We ran PBEsol on InMnVF6 (P312) and found that its ΔH_f is -2.34 eV/atom.
When ZrZn (P4/mmm, no. 123) is calculated with PET-OMAD-S (machine-learned potential), the ΔH_f is -0.30 eV/atom.
We ran MACE-MPA-0 (machine-learned potential) on Nb2Mo (Cmcm) and found that its ΔH_f is -0.09 eV/atom.
We ran r2SCAN on Ge2BiGaSe5 (Cm) and found that its ΔH_f is -0.30 eV/atom.
When Al6Pb5 (R-3c, no. 167) is calculated with LDA (remark: doubtful: it includes the strain energy of another functional's geometry), the ΔH_f is 0.29 eV/atom.
We ran r2SCAN on Au2CdGeSe2S2 (P1, no. 1) and found that its ΔH_f is -0.34 eV/atom.
We ran MACE-MPA-0 (machine-learned potential) on NaMgAsO4 (I-4, no. 82) and found that its ΔH_f is -2.07 eV/atom.
We ran r2SCAN on scandium orthotantalate (ScTaO4) (P21/c, no. 14) and found that its ΔH_f is -3.48 eV/atom.
We ran MS2 on Zr8Pt2AgAu (I4/mmm, no. 139) (remark: doubtful: it includes the strain energy of another functional's geometry) and found that its ΔH_f is -0.51 eV/atom.
We ran r2SCAN on KHg2BSe2S2 (Pmn21, no. 31) and found that its ΔH_f is -0.49 eV/atom.
When ZrNb2C2 (R-3m, no. 166) is calculated with vdW-DF-cx, the ΔH_f is -0.74 eV/atom.
When ordered Ba0.5Sr0.5Zn (P4/mmm, no. 123) is calculated with PET-MAD-S 1.6 (machine-learned potential), the ΔH_f is -0.19 eV/atom.